Simulation summary

Task: estimate the PBEsol result for ordered Sc$_{0.625}$Al$_{0.375}$N in P4mm.
Answer: elastic stiffness constant C$_{33}$ 428.4 GPa, elastic stiffness constant C$_{44}$ 187.3 GPa, Poisson's ratio (Hill) 0.195, longitudinal sound velocity v$_l$ (polycrystalline) 10.24 km/s, speed of sound (shear waves, polycrystal) 6.303 km/s and Debye temperature derived from elastic moduli 954.0 K

Q: What does HSE06 give for BaCdGa$_2$Al intermetallic in I-4m2?
A: The elastic stiffness constant C$_{33}$ is 94.73 GPa, the elastic stiffness constant C$_{44}$ is 49.66 GPa, the Poisson's ratio (Hill) is 0.188, the longitudinal sound velocity v$_l$ (polycrystalline) is 4.235 km/s, the speed of sound (shear waves, polycrystal) is 2.626 km/s and the Debye temperature derived from elastic moduli is 299.4 K.